Task: estimate the PET-MAD-S 1.6 (machine-learned potential) result for MgCu2In2S5 in Cm.
Answer: wavenumber of the lowest-lying optical phonon at the Brillouin zone centre (negative if imaginary) 44.69 cm⁻¹

Q: What does DFT (PBEsol) give for B5PAs3Sb in R3m?
A: The wavenumber of the lowest-lying optical phonon at the Brillouin zone centre (negative if imaginary) is 82.41 cm⁻¹.

Task: estimate the DFT (PBEsol) result for LaY4Al5 intermetallic in P4/mmm, no. 123.
Answer: wavenumber of the lowest-lying optical phonon at the Brillouin zone centre (negative if imaginary) 64.57 cm⁻¹

Q: What does PET-OMat-S (machine-learned potential) give for MgMnPd6 intermetallic in I4mm, no. 107?
A: The wavenumber of the lowest-lying optical phonon at the Brillouin zone centre (negative if imaginary) is 91.33 cm⁻¹.

Task: estimate the PET-OMat-S (machine-learned potential) result for La3GeS2 in P-3m1, no. 164.
Answer: wavenumber of the lowest-lying optical phonon at the Brillouin zone centre (negative if imaginary) 75.07 cm⁻¹

Task: estimate the MACE-MPA-0+D3(BJ) (machine-learned potential) result for barium niobium oxide (BaNb2O6) in Pbam, no. 55.
Answer: wavenumber of the lowest-lying optical phonon at the Brillouin zone centre (negative if imaginary) 20.87 cm⁻¹

Q: What does DFT (PBEsol) give for TiNiAg intermetallic in I4mm, no. 107?
A: The wavenumber of the lowest-lying optical phonon at the Brillouin zone centre (negative if imaginary) is 164.4 cm⁻¹.

Q: What does PET-OMAD-S (machine-learned potential) give for Zr2MoAu in P4/mmm?
A: The wavenumber of the lowest-lying optical phonon at the Brillouin zone centre (negative if imaginary) is 104.4 cm⁻¹.

Q: What does PET-OMat-S (machine-learned potential) give for Mg3ZrPt2 in Pmc21?
A: The wavenumber of the lowest-lying optical phonon at the Brillouin zone centre (negative if imaginary) is 39.82 cm⁻¹.

Q: What does DFT (PBEsol) give for RbAu2AsS4 in I222, no. 23?
A: The wavenumber of the lowest-lying optical phonon at the Brillouin zone centre (negative if imaginary) is 20.59 cm⁻¹.

Q: What does DFT (PBEsol) give for hafnium cobalt silicide (HfCo6Si6) in P6/mmm, no. 191?
A: The wavenumber of the lowest-lying optical phonon at the Brillouin zone centre (negative if imaginary) is -114.8 cm⁻¹.

Task: estimate the DFT (PBEsol) result for Ta4Ir5Zn intermetallic in P4/mmm, no. 123.
Answer: wavenumber of the lowest-lying optical phonon at the Brillouin zone centre (negative if imaginary) 47.18 cm⁻¹

Q: What does PET-OMAD-S (machine-learned potential) give for HfNb2Ga2 intermetallic in P4/mbm, no. 127?
A: The wavenumber of the lowest-lying optical phonon at the Brillouin zone centre (negative if imaginary) is 70.56 cm⁻¹.

Q: What does DFT (PBEsol) give for Ta8Au intermetallic in I4/mmm, no. 139?
A: The wavenumber of the lowest-lying optical phonon at the Brillouin zone centre (negative if imaginary) is 83.97 cm⁻¹.

Task: estimate the PET-OMat-S (machine-learned potential) result for CsAuSe2S in C2/c, no. 15.
Answer: wavenumber of the lowest-lying optical phonon at the Brillouin zone centre (negative if imaginary) 21.02 cm⁻¹

Task: estimate the DFT (PBEsol) result for LaPd2Ga intermetallic in R-3m, no. 166.
Answer: wavenumber of the lowest-lying optical phonon at the Brillouin zone centre (negative if imaginary) 89.53 cm⁻¹

Task: estimate the EAM (force field) result for Ta2W2Mo in R-3m.
Answer: wavenumber of the lowest-lying optical phonon at the Brillouin zone centre (negative if imaginary) 127.1 cm⁻¹

Q: What does DFT (PBEsol) give for ScPdAuZn in F-43m?
A: The wavenumber of the lowest-lying optical phonon at the Brillouin zone centre (negative if imaginary) is 86.82 cm⁻¹.

Q: What does PET-OMat-S (machine-learned potential) give for barium silver silicide (BaAgSi) in Immm, no. 71?
A: The wavenumber of the lowest-lying optical phonon at the Brillouin zone centre (negative if imaginary) is 53.92 cm⁻¹.

Q: What does SevenNet-0 (machine-learned potential) give for rubidium palladium iodide (Rb2PdI6) in I4/m, no. 87 (remark: doubtful)?
A: The wavenumber of the lowest-lying optical phonon at the Brillouin zone centre (negative if imaginary) is 16.30 cm⁻¹.

Task: estimate the DFT (PBEsol) result for CoPtNi3 intermetallic in R3m, no. 160.
Answer: wavenumber of the lowest-lying optical phonon at the Brillouin zone centre (negative if imaginary) 67.53 cm⁻¹

Task: estimate the MACE-MPA-0+D3(BJ) (machine-learned potential) result for InAl4PSb4 in I-4, no. 82.
Answer: wavenumber of the lowest-lying optical phonon at the Brillouin zone centre (negative if imaginary) 67.43 cm⁻¹

Q: What does SevenNet-0+D3(BJ) (machine-learned potential) give for rubidium aluminum sulfide (RbAlS2) in Ama2, no. 40?
A: The wavenumber of the lowest-lying optical phonon at the Brillouin zone centre (negative if imaginary) is 38.19 cm⁻¹.

Task: estimate the DFT (PBEsol) result for SnSi3C2Ge2 in P3m1.
Answer: wavenumber of the lowest-lying optical phonon at the Brillouin zone centre (negative if imaginary) 63.62 cm⁻¹